Q: What does transition-state theory on rev-vdW-DF2//r²SCAN+rVV10 (no better than guessing on published processes) give for the initial uptake of Si(NCO)4 with no inhibitor on clean Ru(0001) vs. amorphous SiO$_2$ with 4.1 OH/nm² (precursor partial pressure 10 Pa) (remark: this method missed its lab check on sticking probabilities; first steps on ideal surfaces, not a film's selectivity; one patch of a glass that a learned potential made; the limits are for a further step that takes 1 s or no time; the reference surface relaxed to a lower form; the slab has a lower form; this approach missed its lab check on selectivity; uptake on Ru(0001) may be too high)?
A: The lower bound on the base-10 logarithm of the uptake rate on Ru(0001) relative to SiO$_2$ at 350 °C is 5.9 and the upper limit of log10(R_Ru(0001)/R_SiO$_2$) for uptake at 350 °C is 10.0.